First-principles data

Au6Ag5In, (001)-cut slab, ~12 Å slab cut parallel to {110} of the tetragonal parent structure, with Hg occupying the outermost Au sites | HSE06 (remark: doubtful) | mean density of states in a window of roughly ±0.2 eV centred on EF 0.257 states/eV per atom
Ca3RhCu (100) surface [#59], 12.6 Å slab | HISS (remark: doubtful) | mean density of states in a window of roughly ±0.2 eV centred on EF 0.504 states/eV per atom